First-principles data

Sc3CuGa5 (space group P-62m) by GGA-PBEsol (remark: without LO-TO splitting) => top zone-centre optical mode 252 1/cm